Within LDA, GeSnPAs (space group I212121) is found to have a D(E) averaged from about 0.2 eV below to about 0.2 eV above EF of 0.310 states/eV per atom.
ScHf4Fe5 (space group P4/mmm) (on the lattice of ScTa4Fe5) was studied in PBEsol, where its D(E) averaged from about 0.2 eV below to about 0.2 eV above EF equals 0.318 states/eV per atom.
Co3TaW (space group Cc) was studied in GAM, where its D(E) averaged from about 0.2 eV below to about 0.2 eV above EF equals 0.875 states/eV per atom.
InNb3 (space group Pm-3n) (+1.5% uniaxial strain along [110], other dimensions held) was studied in PBEsol, where its D(E) averaged from about 0.2 eV below to about 0.2 eV above EF equals 1.539 states/eV per atom, its ΔE vs. the undeformed cell equals 1.086 meV atom⁻¹ and its σ (uniaxial, tension positive) equals 2.071 GPa.
Ta2B (ditantalum boride) (space group I4/mcm) was studied in r2SCAN-L, where its D(E) averaged from about 0.2 eV below to about 0.2 eV above EF equals 0.459 states/eV per atom.
Within HSE06, AlInPt (space group P4/nmm) (+2.25% uniaxial strain along [100]) is found to have a D(E) averaged from about 0.2 eV below to about 0.2 eV above EF of 0.340 states/eV per atom and a σ (uniaxial, tension positive) of 1.650 GPa.
CoRuCuAl2 (space group P4mm) (+5.4% shear strain between [001] and [100]) was studied in SCAN+rVV10, where its D(E) averaged from about 0.2 eV below to about 0.2 eV above EF equals 0.652 states/eV per atom.
Within TM, NbSe6Sn2 (space group C2/m) (at 1.5 GPa) is found to have a D(E) averaged from about 0.2 eV below to about 0.2 eV above EF of 0.230 states/eV per atom.
Mo2Sb3 (space group R-3c) was studied in PBEsol, where its D(E) averaged from about 0.2 eV below to about 0.2 eV above EF equals 0.973 states/eV per atom, its polycrystalline shear modulus in the Voigt-Reuss-Hill approximation equals 20.65 GPa, its modulus of elasticity (Hill average) equals 58.10 GPa, its elastic constant C11 equals 108.0 GPa, its elastic constant C12 equals 104.9 GPa and its elastic constant C13 equals 118.3 GPa.
Within WC, LuZnSn2 (space group P4/nmm) is found to have a D(E) averaged from about 0.2 eV below to about 0.2 eV above EF of 0.411 states/eV per atom.
ZrSeTe (space group P3m1) was studied in r2SCAN+D3(BJ), where its D(E) averaged from about 0.2 eV below to about 0.2 eV above EF equals 0.119 states/eV per atom and its energy relative to the P1 phase equals -5.88 meV atom⁻¹.
MoS2 (space group P63mc) was studied in LDA, where its D(E) averaged from about 0.2 eV below to about 0.2 eV above EF equals 0.408 states/eV per atom.